DFT results

K2ICl3 in R-3m; DFT-PBE; net spin moment: 0.00 μ_B/atom
K2IrH6 in Fm-3m; DFT (r2SCAN); max. atomic moment: 0.42 μB; saturation magnetic polarisation J_s: 0.00 T; FM stabilisation energy against the most favourable competing order: -259.6 meV per magnetic atom